DFT results

[harmonic transition-state theory on optB88-vdW//rev-vdW-DF2] surface step Ir(CH2CH)(acac)* → Ir(CH2CH)* + acac* on the Ir(100) surface, acac: acetylacetonate (remark: the same calculation in rev-vdW-DF2 missed its lab check on barriers): log10 of the forward rate coefficient in s⁻¹ at 200 °C = 5.5, log10 of the forward rate coefficient in s⁻¹ at 300 °C = 7.0, log10 of the forward rate coefficient in s⁻¹ at 400 °C = 8.1, log10 of the backward rate constant in site⁻¹ s⁻¹ at 300 °C and unit coverages = 7.0
[harmonic transition-state theory on RPBE//rev-vdW-DF2] the reaction tmeda* → CH3N(CH3)CH2CHN(CH3)CH3* + H* on Al-terminated NiAl(100), tmeda: tetramethylethylenediamine: log10 of the forward rate coefficient in s⁻¹ at 200 °C = -0.4, log10 of the forward rate coefficient in s⁻¹ at 300 °C = 2.0, log10 of the forward rate coefficient in s⁻¹ at 400 °C = 3.6, log10 of the backward rate constant in site⁻¹ s⁻¹ at 300 °C and unit coverages = -3.3, reactive sticking coefficient at 300 °C (log10) = -16.7
[harmonic transition-state theory on rev-vdW-DF2] dissociation step AlH2(N(CH3)3)(ad) → AlH2(ad) + N(CH3)3(ad) on the Al-terminated Ni2Al3(10-11) slab (remark: this method missed its lab check on barriers; only an estimate, as no saddle converged): log10 of the forward rate coefficient in s⁻¹ at 200 °C = 6.8, log10 of the forward rate coefficient in s⁻¹ at 300 °C = 8.1, log10 of the forward rate coefficient in s⁻¹ at 400 °C = 9.0, log10 of the backward rate constant in site⁻¹ s⁻¹ at 300 °C and unit coverages = 7.1
[harmonic transition-state theory on rev-vdW-DF2] reaction Si2Cl6* → 2 SiCl3* on Si-terminated TaSi2(10-12) precovered with 7.9 Cl per nm², 1.53 nm² surface supercell (remark: this method missed its lab check on clean surfaces' barriers; the surface itself rearranges; the layer rearranges into a lower form than its reference; an adsorbed state may be short-lived; the barrier may be too high, as the path starts above the reactants' lowest state; counts from the reactant's rearranged layer; the top may be too high, as its layer is in a higher form than the reactant's; may include a further rebuilding of the surface; DFT didn't follow the whole path; may be too fast, as any rise to the separated fragments isn't counted): log10 of the forward rate coefficient in s⁻¹ at 200 °C = -16.7, log10 of the forward rate coefficient in s⁻¹ at 300 °C = -11.8, log10 of the forward rate coefficient in s⁻¹ at 400 °C = -8.3
[harmonic transition-state theory on optB88-vdW//rev-vdW-DF2] surface reaction SiHCl3* → SiHCl2* + Cl* on silicon-terminated Mo3Si(110) precovered with 3.7 N(CH3)2/nm², 1.35 nm² surface supercell (remark: the same calculation in rev-vdW-DF2 missed its lab check on clean surfaces' barriers; the barrier may be too high, as the path starts above the reactants' lowest state; the search may have missed a lower arrangement of the layer; a lower path may have been missed; DFT didn't follow the whole path): log10 of the forward rate coefficient in s⁻¹ at 200 °C = -0.8, log10 of the forward rate coefficient in s⁻¹ at 300 °C = 1.3, log10 of the forward rate coefficient in s⁻¹ at 400 °C = 2.8, base-10 logarithm of the reaction probability per incident gas molecule at 300 °C, if not blocked by the layer = -10.8
[harmonic transition-state theory on r2SCAN+rVV10//rev-vdW-DF2] CH3C(CH2)NC(CH2)NC(CH3)CH3* → CH3C(CH2)NC(CH2)NC(CH2)CH3* + H* on Al/Cu-terminated η2-CuAl(001) (axes b < c < a) (remark: the same calculation in rev-vdW-DF2 missed its lab check on barriers): log10 of the forward rate coefficient in s⁻¹ at 200 °C = 3.0, log10 of the forward rate coefficient in s⁻¹ at 300 °C = 4.9, log10 of the forward rate coefficient in s⁻¹ at 400 °C = 6.2, log10 of the backward rate constant in site⁻¹ s⁻¹ at 300 °C and unit coverages = 4.0
[harmonic transition-state theory on RPBE//rev-vdW-DF2] reaction Cu(P(CH3)3)(acac)* → Cu(CH3C(O)CHC(CH2)O)(P(CH3)3)* + H* on Cu(111), acac: acetylacetonate (remark: the reactant is unbound in this method, so this means little): log10 of the forward rate coefficient in s⁻¹ at 200 °C = -1.0, log10 of the forward rate coefficient in s⁻¹ at 300 °C = 1.3, log10 of the forward rate coefficient in s⁻¹ at 400 °C = 2.9
[harmonic transition-state theory on rev-vdW-DF2] AlI3* dissociation to AlI2* and I* on the Al/Co-terminated CoAl(110) surface at a preadsorbed CH2CHCH2 coverage of 3.3 nm⁻², 0.91 nm² surface supercell (remark: this method missed its lab check on clean surfaces' barriers; the barrier may be too high, as the path starts above the reactants' lowest state; the saddle has no imaginary mode on a rigid slab; may be too fast, as any rise to the separated fragments isn't counted): log10 of the forward rate coefficient in s⁻¹ at 200 °C = -2.3, log10 of the forward rate coefficient in s⁻¹ at 300 °C = 0.1, log10 of the forward rate coefficient in s⁻¹ at 400 °C = 1.9, base-10 logarithm of the reaction probability per incident gas molecule at 300 °C, if not blocked by the layer = -0.5
[harmonic transition-state theory on optB88-vdW//rev-vdW-DF2] elementary step HCOOH* → HCOO* + H* on C2H5-covered Ru(10-15) with 5.9 preadsorbed C2H5 per nm², 1.35 nm² surface supercell (remark: the same calculation in rev-vdW-DF2 missed its lab check on clean surfaces' barriers; the layer rearranges into a higher form than its reference, and a lower one may exist; the layer has a lower arrangement that the search missed; the search may have missed a lower arrangement of the layer): log10 of the forward rate coefficient in s⁻¹ at 200 °C = 12.1, log10 of the forward rate coefficient in s⁻¹ at 300 °C = 12.3, log10 of the forward rate coefficient in s⁻¹ at 400 °C = 12.4
[harmonic transition-state theory on RPBE//rev-vdW-DF2] surface reaction TaI5* → TaI4* + I* on aluminum-terminated Al3Ta(110) precovered with 3.6 CH3CH(CH2)CH3/nm², 1.4 nm² surface supercell (remark: the layer rearranges into a higher form than its reference, and a lower one may exist; may be too fast, as any rise to the separated fragments isn't counted; the reactant is unbound in this method, so this means little): log10 of the forward rate coefficient in s⁻¹ at 200 °C = 11.3, log10 of the forward rate coefficient in s⁻¹ at 300 °C = 11.6, log10 of the forward rate coefficient in s⁻¹ at 400 °C = 11.7
[harmonic transition-state theory on r2SCAN+rVV10//rev-vdW-DF2] reaction Mo(C6H6)2* → Mo(cyclo[CCHCHCHCHCH])(C6H6)* + H* on Mo(321) precovered with 10.8 H per nm², 1.67 nm² surface supercell (remark: the same calculation in rev-vdW-DF2 missed its lab check on clean surfaces' barriers; an adsorbate's ring lies on the surface, and has nearly left its metal; may be too fast, as any rise to the separated fragments isn't counted): log10 of the forward rate coefficient in s⁻¹ at 200 °C = 7.8, log10 of the forward rate coefficient in s⁻¹ at 300 °C = 8.6, log10 of the forward rate coefficient in s⁻¹ at 400 °C = 9.3
[harmonic transition-state theory on rev-vdW-DF2] reaction Si3H8* → SiH3SiH2SiH2* + H* on Si-terminated tetragonal MoSi2(112) precovered with 3.6 (Cp) per nm², 1.65 nm² surface supercell (remark: this method missed its lab check on clean surfaces' barriers; the layer rearranges into a higher form than its reference, and a lower one may exist; the search may have missed a lower arrangement of the layer): log10 of the forward rate coefficient in s⁻¹ at 200 °C = 1.2, log10 of the forward rate coefficient in s⁻¹ at 300 °C = 3.1, log10 of the forward rate coefficient in s⁻¹ at 400 °C = 4.4, log10 of the backward rate constant in site⁻¹ s⁻¹ at 300 °C and unit coverages = 3.6, base-10 logarithm of the reaction probability per incident gas molecule at 300 °C, if not blocked by the layer = -10.6
[harmonic transition-state theory on r2SCAN+rVV10//rev-vdW-DF2] reaction PtO(MeCp)* → Pt(MeCp)* + O* on Pt(111) (remark: the same calculation in rev-vdW-DF2 missed its lab check on barriers; an adsorbate's ring lies on the surface, and has nearly left its metal): log10 of the forward rate coefficient in s⁻¹ at 200 °C = 10.5, log10 of the forward rate coefficient in s⁻¹ at 300 °C = 11.1, log10 of the forward rate coefficient in s⁻¹ at 400 °C = 11.4
[harmonic transition-state theory on r2SCAN+rVV10//rev-vdW-DF2] formation of surface-bound Al(acac) and one Cl adatom from Al(acac)Cl adsorbed on the Al/Ru-terminated (110) facet of RuAl, acac: acetylacetonate (remark: the same calculation in rev-vdW-DF2 missed its lab check on barriers; the slab's lower magnetic state isn't used): log10 of the forward rate coefficient in s⁻¹ at 200 °C = 7.1, log10 of the forward rate coefficient in s⁻¹ at 300 °C = 8.6, log10 of the forward rate coefficient in s⁻¹ at 400 °C = 9.6, log10 of the backward rate constant in site⁻¹ s⁻¹ at 300 °C and unit coverages = 12.5
[harmonic transition-state theory on rev-vdW-DF2] surface step SiH3N(CH3)2(ads) → N(CH3)2(ads) + SiH3(ads) on Co/Si-terminated CoSi(100) with a preadsorbed PF3 coverage of 4.3 nm⁻², 1.17 nm² surface supercell (remark: this method missed its lab check on clean surfaces' barriers; an adsorbed state may be short-lived; only an estimate, as no saddle converged; may be too fast, as any rise to the separated fragments isn't counted): log10 of the forward rate coefficient in s⁻¹ at 200 °C = -10.5, log10 of the forward rate coefficient in s⁻¹ at 300 °C = -6.8, log10 of the forward rate coefficient in s⁻¹ at 400 °C = -4.1
[harmonic transition-state theory on r2SCAN+rVV10//rev-vdW-DF2] cleavage of HCOOH* into HCOO* and H* on the (111) face of rhodium predosed with 2.5 Me-amd per square nanometre, 1.57 nm² cell, Me-amd: N,N'-dimethylacetamidinate (remark: the same calculation in rev-vdW-DF2 missed its lab check on clean surfaces' barriers; the slab's lower magnetic state isn't used): log10 of the forward rate coefficient in s⁻¹ at 200 °C = 10.1, log10 of the forward rate coefficient in s⁻¹ at 300 °C = 10.5, log10 of the forward rate coefficient in s⁻¹ at 400 °C = 10.7, log10 of the backward rate constant in site⁻¹ s⁻¹ at 300 °C and unit coverages = 4.0